Q: What does DFT-LDA give for MoCoNi2Al2 in I4/mmm (remark: doubtful: it includes the strain energy of another functional's geometry)?
A: The ΔHf is -0.45 eV atom⁻¹.

Task: estimate the MS-B86bl result for Hf1 Ta2 W5 in Pmm2, orthorhombic.
Answer: ΔHf 0.13 eV atom⁻¹

Q: What does DFT (PBEsol) give for Ag2 Ge1 Mg1 S4 in I-4, tetragonal?
A: The ΔHf is -0.55 eV atom⁻¹.

Q: What does DFT-LDA give for Al2 Ir1 Nb1 in P4/mmm, tetragonal?
A: The ΔHf is -0.62 eV atom⁻¹.

Task: estimate the SevenNet-l3i5 (machine-learned potential) result for Li1 N1 O1 Si1 in R3m, rhombohedral.
Answer: ΔHf -1.77 eV atom⁻¹

Task: estimate the r2SCAN+D3(BJ) result for Cs3 Nb1 Se1 Te3 in R3m, rhombohedral (remark: doubtful: it includes the strain energy of another functional's geometry).
Answer: ΔHf -1.08 eV atom⁻¹

Task: estimate the HSE06 hybrid DFT result for Ag1 Au1 Cu2 in P2/m, monoclinic.
Answer: ΔHf 0.02 eV atom⁻¹

Q: What does DFT-LDA give for Hf1 Sn1 Ta1 Ti1 in P4mm, tetragonal (remark: doubtful: it includes the strain energy of another functional's geometry)?
A: The ΔHf is -0.25 eV atom⁻¹.

Task: estimate the DFT-LDA result for Au2 Cs1 F3 in Immm, orthorhombic.
Answer: ΔHf -1.16 eV atom⁻¹

Task: estimate the OFR2 result for ScPd4InGa2 in P4/mmm.
Answer: ΔHf -0.67 eV atom⁻¹

Task: estimate the DFT-LDA result for Cu3 Nb1 S2 Te2 in Cmm2, orthorhombic (remark: doubtful: it includes the strain energy of another functional's geometry).
Answer: ΔHf -0.43 eV atom⁻¹

Task: estimate the DFT (PBEsol) result for Ag2 Ba1 Mg2 in I4/mmm, tetragonal.
Answer: ΔHf -0.22 eV atom⁻¹

Task: estimate the MS-B86bl result for Ag3AlB8 in P6/mmm.
Answer: ΔHf 0.31 eV atom⁻¹

Q: What does r2SCAN meta-GGA give for As2 Sc1 Si2 Zr1 in P4mm, tetragonal?
A: The ΔHf is -0.72 eV atom⁻¹.

Task: estimate the HSE06 hybrid DFT result for Cl6 Cs1 Pb2 Tl1 in R3, rhombohedral.
Answer: ΔHf -1.40 eV atom⁻¹

Task: estimate the PET-OMat-S (machine-learned potential) result for Ga1 Ir1 Nb1 in P-62m, hexagonal.
Answer: ΔHf -0.52 eV atom⁻¹